orthorhombic ordered Mo0.5W0.5N2 (Pmm2, no. 25)
functional: PET-OMat-S+D3(BJ) (machine-learned potential)
ΔH_mix relative to MoN2 (P-6m2) and WN2 (P-6m2): -0.262 meV per atom